Calculated properties

[r2SCAN] VLaO₄ [I4₁/a, no. 88], (001)-oriented surface, 14.8 Å thick film: ionization potential = 7.07 eV
[HSE06] GaCr₄AuS₈ [F4̄3m, no. 216] (remark: not the ground state): DOS within ~0.4 eV of EF = 0.040 states/eV per atom, DOS spin polarization near EF = 34.25 %, largest atomic spin magnetic moment = 2.916 μ_B